* AsSb₃Se₃Te₃ (space group Pm): rVV10 lowest zone-center optical phonon frequency (negative if imaginary) 37.15 cm⁻¹
* 4H-elemental silver (space group P6₃/mmc): HSE average DOS within approximately ±0.2 eV of the Fermi level 0.239 states/eV per atom, mean Fermi velocity ⟨v_F⟩ 14.84 10⁵ m/s
* Ge₂Si (space group P3m1): SCAN (remark: doubtful: it includes the strain energy of another functional's geometry) ΔE_f 0.02 eV atom⁻¹
* RbCu3SSe (space group P3m1): HSE ΔE_f -0.64 eV atom⁻¹
* B₄N₂PAs (space group P3m1): HISS cell volume per atom 9.0 Å³/atom
* MgCdTe₂ (space group Cm): rSCAN theoretical bandgap 1.96 eV
* MgCd4S5 (space group I-4m2): GGA-PBEsol (remark: without LO-TO splitting) ω_max(Γ) 358 cm⁻¹
* MgSn₂Se₃ (space group P3̄m1): GGA-PBEsol ΔE_f -0.67 eV atom⁻¹
* Zr₂VCr (space group R3̄m): LDA theoretical bandgap 0.00 eV
* scheelite-type BaWO4 (space group I41/a), +1% biaxial strain in the (001) plane: GGA-PBEsol cell volume per atom 16.6 Å³/atom
* MoRu₂IrAl₂ (space group I4mm): vdW-DF-cx cell volume per atom 13.8 Å³/atom
* ZrSn2S6 (space group R-3): r2SCAN+D3(BJ) (remark: without LO-TO splitting) ω_max(Γ) 335 cm⁻¹
* Ta₄RhCu (space group Cmmm): GGA-PBEsol lowest zone-center optical phonon frequency (negative if imaginary) -50.72 cm⁻¹
* Ti₂Ru₃ (space group I4/mmm): HSE theoretical bandgap 0.00 eV
* BaAg₂ (space group P6/mmm): HSEsol theoretical bandgap 0.00 eV
* ScAlN2 (space group P3m1), -2.4% biaxial strain in the (0001) plane: MS0 cell volume per atom 12.2 Å³/atom